DFT results

formula	space group	method	theoretical E_gap [eV]
tetragonal NaCdAs	P4/nmm, tetragonal	r²SCAN+rVV10	0.3